First-principles data

Compound  System  Theory  Remark  Result
gaseous CH3CHNC(CH3)NC(CH2)CH3  10 Pa in 100 Pa of N2  unimolecular rate theory on PBE0-D3(BJ)  the same calculation in ωB97M-V missed its lab check on main-group rates; faster routes may be missing  log k upper limit (base 10, k in s⁻¹) for total one-step unimolecular decomposition at 100 °C -24.7; log k upper limit (base 10, k in s⁻¹) for total one-step unimolecular decomposition at 200 °C -15.2; log k upper limit (base 10, k in s⁻¹) for total one-step unimolecular decomposition at 300 °C -9.0; log k upper limit (base 10, k in s⁻¹) for total one-step unimolecular decomposition at 400 °C -4.7; temperature where the upper bound to the summed rate of one-step unimolecular decomposition pathways equals 0.01 s⁻¹ 480 °C
gaseous SiF2  10 Pa in 100 Pa of N2  unimolecular rate theory on ωB97M-V//PBE0-D3(BJ)  this method missed its lab check on main-group rates  log k upper limit (base 10, k in s⁻¹) for total one-step unimolecular decomposition at 100 °C -80.0; log k upper limit (base 10, k in s⁻¹) for total one-step unimolecular decomposition at 200 °C -61.0; log k upper limit (base 10, k in s⁻¹) for total one-step unimolecular decomposition at 300 °C -48.6; log k upper limit (base 10, k in s⁻¹) for total one-step unimolecular decomposition at 400 °C -40.0
gaseous NbI5  10 Pa in 100 Pa of N2  unimolecular rate theory on ωB97M(2)//PBE0-D3(BJ)  the same calculation in ωB97M-V missed its lab check on main-group rates  log k upper limit (base 10, k in s⁻¹) for total one-step unimolecular decomposition at 100 °C -2.8; log k upper limit (base 10, k in s⁻¹) for total one-step unimolecular decomposition at 200 °C 0.5; log k upper limit (base 10, k in s⁻¹) for total one-step unimolecular decomposition at 300 °C 2.4; log k upper limit (base 10, k in s⁻¹) for total one-step unimolecular decomposition at 400 °C 3.7; temperature where the upper bound to the summed rate of one-step unimolecular decomposition pathways equals 0.01 s⁻¹ 120 °C
gaseous AlCpI2  10 Pa in 100 Pa of N2  unimolecular rate theory on CCSD(T)//PBE0-D3(BJ)  the same calculation in ωB97M-V missed its lab check on main-group rates  log k upper limit (base 10, k in s⁻¹) for total one-step unimolecular decomposition at 100 °C -25.4; log k upper limit (base 10, k in s⁻¹) for total one-step unimolecular decomposition at 200 °C -15.9; log k upper limit (base 10, k in s⁻¹) for total one-step unimolecular decomposition at 300 °C -9.7; log k upper limit (base 10, k in s⁻¹) for total one-step unimolecular decomposition at 400 °C -5.4; temperature where the upper bound to the summed rate of one-step unimolecular decomposition pathways equals 0.01 s⁻¹ 510 °C
gaseous PtCl2(CO)2  10 Pa in 100 Pa of N2  unimolecular rate theory on PBE0-D3(BJ)  the same calculation in ωB97M-V missed its lab check on main-group rates  log k upper limit (base 10, k in s⁻¹) for total one-step unimolecular decomposition at 100 °C -7.8; log k upper limit (base 10, k in s⁻¹) for total one-step unimolecular decomposition at 200 °C -3.2; log k upper limit (base 10, k in s⁻¹) for total one-step unimolecular decomposition at 300 °C -0.3; log k upper limit (base 10, k in s⁻¹) for total one-step unimolecular decomposition at 400 °C 1.5; temperature where the upper bound to the summed rate of one-step unimolecular decomposition pathways equals 0.01 s⁻¹ 235 °C
gaseous CH3C(CH2)NC(CH3)NCCH2  10 Pa in 100 Pa of N2  unimolecular rate theory on CCSD(T)//PBE0-D3(BJ)  the same calculation in ωB97M-V missed its lab check on main-group rates; faster routes may be missing  log k upper limit (base 10, k in s⁻¹) for total one-step unimolecular decomposition at 100 °C -12.3; log k upper limit (base 10, k in s⁻¹) for total one-step unimolecular decomposition at 200 °C -5.5; log k upper limit (base 10, k in s⁻¹) for total one-step unimolecular decomposition at 300 °C -1.1; log k upper limit (base 10, k in s⁻¹) for total one-step unimolecular decomposition at 400 °C 2.0; temperature where the upper bound to the summed rate of one-step unimolecular decomposition pathways equals 0.01 s⁻¹ 275 °C
gaseous TaBr4  10 Pa in 100 Pa of N2  unimolecular rate theory on CCSD(T)//PBE0-D3(BJ)  the same calculation in ωB97M-V missed its lab check on main-group rates; a ground state's spin is unsure  log k upper limit (base 10, k in s⁻¹) for total one-step unimolecular decomposition at 100 °C -34.1; log k upper limit (base 10, k in s⁻¹) for total one-step unimolecular decomposition at 200 °C -23.5; log k upper limit (base 10, k in s⁻¹) for total one-step unimolecular decomposition at 300 °C -16.8; log k upper limit (base 10, k in s⁻¹) for total one-step unimolecular decomposition at 400 °C -12.3
gaseous Al(CH3)2I  10 Pa in 100 Pa of N2  unimolecular rate theory on ωB97M(2)//PBE0-D3(BJ)  the same calculation in ωB97M-V missed its lab check on main-group rates  log k upper limit (base 10, k in s⁻¹) for total one-step unimolecular decomposition at 100 °C -30.4; log k upper limit (base 10, k in s⁻¹) for total one-step unimolecular decomposition at 200 °C -20.1; log k upper limit (base 10, k in s⁻¹) for total one-step unimolecular decomposition at 300 °C -13.4; log k upper limit (base 10, k in s⁻¹) for total one-step unimolecular decomposition at 400 °C -8.8; temperature where the upper bound to the summed rate of one-step unimolecular decomposition pathways equals 0.01 s⁻¹ 630 °C
gaseous Ru(acac)2(CO)2  10 Pa in 100 Pa of N2, acac: acetylacetonate  unimolecular rate theory on CCSD(T)//PBE0-D3(BJ)  the same calculation in ωB97M-V missed its lab check on main-group rates  log k upper limit (base 10, k in s⁻¹) for total one-step unimolecular decomposition at 100 °C -5.3; log k upper limit (base 10, k in s⁻¹) for total one-step unimolecular decomposition at 200 °C -0.4; log k upper limit (base 10, k in s⁻¹) for total one-step unimolecular decomposition at 300 °C 2.8; log k upper limit (base 10, k in s⁻¹) for total one-step unimolecular decomposition at 400 °C 5.1; temperature where the upper bound to the summed rate of one-step unimolecular decomposition pathways equals 0.01 s⁻¹ 160 °C
gaseous Ru(tmm)(CO)3  10 Pa in 100 Pa of N2, tmm: trimethylenemethane  unimolecular rate theory on PBE0-D3(BJ)  the same calculation in ωB97M-V missed its lab check on main-group rates  log k upper limit (base 10, k in s⁻¹) for total one-step unimolecular decomposition at 100 °C -9.0; log k upper limit (base 10, k in s⁻¹) for total one-step unimolecular decomposition at 200 °C -3.2; log k upper limit (base 10, k in s⁻¹) for total one-step unimolecular decomposition at 300 °C 0.6; log k upper limit (base 10, k in s⁻¹) for total one-step unimolecular decomposition at 400 °C 3.3; temperature where the upper bound to the summed rate of one-step unimolecular decomposition pathways equals 0.01 s⁻¹ 225 °C
gaseous HfCl3  10 Pa in 100 Pa of N2  unimolecular rate theory on CCSD(T)//PBE0-D3(BJ)  the same calculation in ωB97M-V missed its lab check on main-group rates  log k upper limit (base 10, k in s⁻¹) for total one-step unimolecular decomposition at 100 °C -53.3; log k upper limit (base 10, k in s⁻¹) for total one-step unimolecular decomposition at 200 °C -39.2; log k upper limit (base 10, k in s⁻¹) for total one-step unimolecular decomposition at 300 °C -30.2; log k upper limit (base 10, k in s⁻¹) for total one-step unimolecular decomposition at 400 °C -23.9
gaseous SiF2(CH3)2  10 Pa in 100 Pa of N2  unimolecular rate theory on r2SCAN-D4//PBE0-D3(BJ)  the same calculation in ωB97M-V missed its lab check on main-group rates; faster routes may be missing  log k upper limit (base 10, k in s⁻¹) for total one-step unimolecular decomposition at 100 °C -34.4; log k upper limit (base 10, k in s⁻¹) for total one-step unimolecular decomposition at 200 °C -23.2; log k upper limit (base 10, k in s⁻¹) for total one-step unimolecular decomposition at 300 °C -15.8; log k upper limit (base 10, k in s⁻¹) for total one-step unimolecular decomposition at 400 °C -10.7; temperature where the upper bound to the summed rate of one-step unimolecular decomposition pathways equals 0.01 s⁻¹ 690 °C
gaseous Ru(CH2CHCHCH2)(CO)3  10 Pa in 100 Pa of N2  unimolecular rate theory on ωB97M-V//PBE0-D3(BJ)  this method missed its lab check on main-group rates  log k upper limit (base 10, k in s⁻¹) for total one-step unimolecular decomposition at 100 °C -3.8; log k upper limit (base 10, k in s⁻¹) for total one-step unimolecular decomposition at 200 °C 0.9; log k upper limit (base 10, k in s⁻¹) for total one-step unimolecular decomposition at 300 °C 3.8; log k upper limit (base 10, k in s⁻¹) for total one-step unimolecular decomposition at 400 °C 5.4; temperature where the upper bound to the summed rate of one-step unimolecular decomposition pathways equals 0.01 s⁻¹ 135 °C
gaseous Al(acac)I2  10 Pa in 100 Pa of N2, acac: acetylacetonate  unimolecular rate theory on PBE0-D3(BJ)  the same calculation in ωB97M-V missed its lab check on main-group rates; faster routes may be missing  log k upper limit (base 10, k in s⁻¹) for total one-step unimolecular decomposition at 100 °C -28.1; log k upper limit (base 10, k in s⁻¹) for total one-step unimolecular decomposition at 200 °C -17.6; log k upper limit (base 10, k in s⁻¹) for total one-step unimolecular decomposition at 300 °C -11.7; log k upper limit (base 10, k in s⁻¹) for total one-step unimolecular decomposition at 400 °C -7.9; temperature where the upper bound to the summed rate of one-step unimolecular decomposition pathways equals 0.01 s⁻¹ 640 °C
gaseous cyclo[CH(CH(CH3)2)CH2CH2CH(CH3)CH2CH2]  10 Pa in 100 Pa of N2  unimolecular rate theory on ωB97M-V//PBE0-D3(BJ)  this method missed its lab check on main-group rates; faster routes may be missing  log k upper limit (base 10, k in s⁻¹) for total one-step unimolecular decomposition at 100 °C -27.1; log k upper limit (base 10, k in s⁻¹) for total one-step unimolecular decomposition at 200 °C -16.8; log k upper limit (base 10, k in s⁻¹) for total one-step unimolecular decomposition at 300 °C -10.1; log k upper limit (base 10, k in s⁻¹) for total one-step unimolecular decomposition at 400 °C -5.4; temperature where the upper bound to the summed rate of one-step unimolecular decomposition pathways equals 0.01 s⁻¹ 500 °C
gaseous HN(CH3)2  10 Pa in 100 Pa of N2  unimolecular rate theory on r2SCAN-D4//PBE0-D3(BJ)  the same calculation in ωB97M-V missed its lab check on main-group rates  log k upper limit (base 10, k in s⁻¹) for total one-step unimolecular decomposition at 100 °C -23.8; log k upper limit (base 10, k in s⁻¹) for total one-step unimolecular decomposition at 200 °C -15.1; log k upper limit (base 10, k in s⁻¹) for total one-step unimolecular decomposition at 300 °C -9.6; log k upper limit (base 10, k in s⁻¹) for total one-step unimolecular decomposition at 400 °C -5.8; temperature where the upper bound to the summed rate of one-step unimolecular decomposition pathways equals 0.01 s⁻¹ 550 °C
gaseous NbCl3  10 Pa in 100 Pa of N2  unimolecular rate theory on r2SCAN-D4//PBE0-D3(BJ)  the same calculation in ωB97M-V missed its lab check on main-group rates  log k upper limit (base 10, k in s⁻¹) for total one-step unimolecular decomposition at 100 °C -45.0; log k upper limit (base 10, k in s⁻¹) for total one-step unimolecular decomposition at 200 °C -32.8; log k upper limit (base 10, k in s⁻¹) for total one-step unimolecular decomposition at 300 °C -24.9; log k upper limit (base 10, k in s⁻¹) for total one-step unimolecular decomposition at 400 °C -19.4
gaseous Ru(PF3)5  10 Pa in 100 Pa of N2  unimolecular rate theory on ωB97M-V//PBE0-D3(BJ)  this method missed its lab check on main-group rates  log k upper limit (base 10, k in s⁻¹) for total one-step unimolecular decomposition at 100 °C -5.5; log k upper limit (base 10, k in s⁻¹) for total one-step unimolecular decomposition at 200 °C -0.2; log k upper limit (base 10, k in s⁻¹) for total one-step unimolecular decomposition at 300 °C 3.3; log k upper limit (base 10, k in s⁻¹) for total one-step unimolecular decomposition at 400 °C 5.6; temperature where the upper bound to the summed rate of one-step unimolecular decomposition pathways equals 0.01 s⁻¹ 160 °C
gaseous CuO  10 Pa in 100 Pa of N2  unimolecular rate theory on ωB97M(2)//PBE0-D3(BJ)  the same calculation in ωB97M-V missed its lab check on main-group rates  log k upper limit (base 10, k in s⁻¹) for total one-step unimolecular decomposition at 100 °C -32.3; log k upper limit (base 10, k in s⁻¹) for total one-step unimolecular decomposition at 200 °C -24.0; log k upper limit (base 10, k in s⁻¹) for total one-step unimolecular decomposition at 300 °C -18.7; log k upper limit (base 10, k in s⁻¹) for total one-step unimolecular decomposition at 400 °C -14.9
gaseous SiCl3F  10 Pa in 100 Pa of N2  unimolecular rate theory on PBE0-D3(BJ)  the same calculation in ωB97M-V missed its lab check on main-group rates  log k upper limit (base 10, k in s⁻¹) for total one-step unimolecular decomposition at 100 °C -46.5; log k upper limit (base 10, k in s⁻¹) for total one-step unimolecular decomposition at 200 °C -33.3; log k upper limit (base 10, k in s⁻¹) for total one-step unimolecular decomposition at 300 °C -24.9; log k upper limit (base 10, k in s⁻¹) for total one-step unimolecular decomposition at 400 °C -19.1
gaseous MoCl3  10 Pa in 100 Pa of N2  unimolecular rate theory on ωB97M-V//PBE0-D3(BJ)  this method missed its lab check on main-group rates  log k upper limit (base 10, k in s⁻¹) for total one-step unimolecular decomposition at 100 °C -39.2; log k upper limit (base 10, k in s⁻¹) for total one-step unimolecular decomposition at 200 °C -28.2; log k upper limit (base 10, k in s⁻¹) for total one-step unimolecular decomposition at 300 °C -21.2; log k upper limit (base 10, k in s⁻¹) for total one-step unimolecular decomposition at 400 °C -16.3
gaseous MeCpH  10 Pa in 100 Pa of N2, MeCpH: 1-methylcyclopentadiene  unimolecular rate theory on r2SCAN-D4//PBE0-D3(BJ)  the same calculation in ωB97M-V missed its lab check on main-group rates; faster routes may be missing  log k upper limit (base 10, k in s⁻¹) for total one-step unimolecular decomposition at 100 °C -27.1; log k upper limit (base 10, k in s⁻¹) for total one-step unimolecular decomposition at 200 °C -17.7; log k upper limit (base 10, k in s⁻¹) for total one-step unimolecular decomposition at 300 °C -11.6; log k upper limit (base 10, k in s⁻¹) for total one-step unimolecular decomposition at 400 °C -7.3; temperature where the upper bound to the summed rate of one-step unimolecular decomposition pathways equals 0.01 s⁻¹ 585 °C
gaseous Ni(PF3)4  10 Pa in 100 Pa of N2  unimolecular rate theory on ωB97M-V//PBE0-D3(BJ)  this method missed its lab check on main-group rates  log k upper limit (base 10, k in s⁻¹) for total one-step unimolecular decomposition at 100 °C 1.0; log k upper limit (base 10, k in s⁻¹) for total one-step unimolecular decomposition at 200 °C 5.1; log k upper limit (base 10, k in s⁻¹) for total one-step unimolecular decomposition at 300 °C 6.4; log k upper limit (base 10, k in s⁻¹) for total one-step unimolecular decomposition at 400 °C 6.7; temperature where the upper bound to the summed rate of one-step unimolecular decomposition pathways equals 0.01 s⁻¹ 50 °C
gaseous MoOF4  10 Pa in 100 Pa of N2  unimolecular rate theory on r2SCAN-D4//PBE0-D3(BJ)  the same calculation in ωB97M-V missed its lab check on main-group rates  log k upper limit (base 10, k in s⁻¹) for total one-step unimolecular decomposition at 100 °C -45.9; log k upper limit (base 10, k in s⁻¹) for total one-step unimolecular decomposition at 200 °C -32.3; log k upper limit (base 10, k in s⁻¹) for total one-step unimolecular decomposition at 300 °C -23.5; log k upper limit (base 10, k in s⁻¹) for total one-step unimolecular decomposition at 400 °C -17.5